Computed values

μ-Ta6Fe7 was studied in r2SCAN meta-GGA, where its net spin moment equals 0.00 μ_B/atom.

Within r2SCAN meta-GGA, Mg2CoZn [Imm2] is found to have a net spin moment of 0.00 μ_B/atom.

Within r2SCAN+U, SrCa7Mn6Ti2O24 [No. 38] is found to have a net spin moment of 0.00 μ_B/atom.

Fe7Si [No. 139] was studied in r2SCAN meta-GGA, where its net spin moment equals 2.20 μ_B/atom.